Calculated properties

| Compound | System | Method | Remark | Absolute height of the 1st of 3 peaks in the oxygen K-edge absorption spectrum [Mb] | O K-edge XAS peak cross-section (peak 2 of 3) [Mb] | σ<sub>abs</sub> at the 3rd of 3 O K-edge peaks [Mb] |
|---|---|---|---|---|---|---|
| amorphous InGaZnO4 | O atom (neighbours Zn at 1.91 Å (which has 4 O), In at 2.09 Å (5 O), In at 2.18 Å (6 O), In at 2.27 Å (6 O)), defect-free, quenched sample 4, 1 eV broadening, energy scale calibrated to ZnO's measured peak | r²SCAN with half a core hole | not checked against measurements; a learned potential made the glass | 1.36 | 1.03 | 0.82 |